K2B12H12 (Fm-3) was studied in r2SCAN+rVV10, where its crystallographic density Dx equals 1.29 g/cm^3, its formation energy with respect to competing phases equals -98 meV atom⁻¹ and its energy of cohesion equals 4.46 eV per atom.
Ca2C (Fm-3m) was studied in DD-r2SCANH, where its theoretical VBM–CBM gap equals 0.87 eV.
Within r2SCAN+rVV10, FeBrCl2 (C2/m) is found to have a net spin moment of 0.00 Bohr magnetons per atom.
Within r2SCAN+rVV10, RbBiO2 (R-3m) is found to have a ΔHf of -1.39 eV per atom.
Within PBEsol+DMFT at 600 K with U = 7.2 eV, paramagnetic, infinite-layer SrFeO2 (P4/mmm) (u: 7.2, double counting: following, kelvin: 600) is found to have an energy gap from paramagnetic DMFT of 1.1 eV, a max. long-lived local moment mz (DMFT, PM phase) of 3.8 μ_B and a maximum DMFT instantaneous local moment √⟨m_z²⟩ of 3.85 μ_B.
Within r2SCAN, AgPbVO4 (P-1) is found to have a crystallographic density Dx of 5.30 g/cm^3, a formation energy with respect to competing phases of 48 meV atom⁻¹ and an energy of cohesion of 4.82 eV per atom.
KTlS (P21/m) was studied in r2SCAN+rVV10, where its crystallographic density Dx equals 4.97 g/cm^3, its formation energy with respect to competing phases equals -28 meV atom⁻¹ and its energy of cohesion equals 3.00 eV per atom.
As measured, MnF3 (monoclinic, C2/c) has an ordered moment of 4 μB (for Mn, 4.2 K). Within r2SCAN+U, manganese(III) fluoride (R-3) is found to have a highest magnetic moment on any atom of 3.94 μ_B, a volume magnetization μ0M of 0.87 T and a magnetic energy difference ΔE = E_other − EFM (lowest-energy other order) of 64 meV per magnetic atom.